Simulation summary

NbZr5N6 in C2/m; PET-MAD-S 1.6 (machine-learned potential); shear modulus (Hill average) 115.2 GPa; Young's modulus (Hill average) 293.6 GPa; Poisson's ratio (Hill average) 0.274; longitudinal speed of sound in a polycrystal 7.113 km/s; transverse speed of sound in a polycrystal 3.966 km/s; elastic Debye temperature 574.9 K
InAlO3 in No. 161; LAK; calculated band gap 3.15 eV
K2SeBr6 in Fm-3m, -1% uniaxial strain along [110]; DFT-PBEsol; calculated band gap 1.50 eV
MgCd2ZnS4 in No. 6, (001)-plane biaxial strain: +2.4%; DFT-PBEsol (remark: without LO-TO splitting); highest zone-center phonon frequency 320 cm⁻¹